With PBEsol on HSE06 geometries, we obtain for a Zn$_{\mathrm{Ga}}$-Zn$_{\mathrm{Ga}}$ pair in β-gallium oxide (charge -1, spin 1/2, on the Ga site with 4 O at a mean 1.84 Å and the Ga site with 4 O at a mean 1.84 Å, about Cs symmetry, nucleus: Ga with 6 O at 1.93 to 2.08 Å, 1.97 Å from the atom with the most spin) an e²qQ/h for ⁶⁹Ga of 12.3 MHz and a local spin population from Voronoi analysis of -0.004 electrons.
Calculations on a B$_{\mathrm{Ga}}$-Mg$_{\mathrm{Ga}}$ pair in wurtzite gallium nitride (charge 0, spin 1/2, about C1 symmetry, nucleus: Ga with 4 N at 1.92 to 1.94 Å, 1.93 Å from the atom with the most spin) with DD-PBE0 on HSE06 geometries yield an e²qQ/h for ⁶⁹Ga of 11.0 MHz and a local spin population from Voronoi analysis of -0.004 electrons.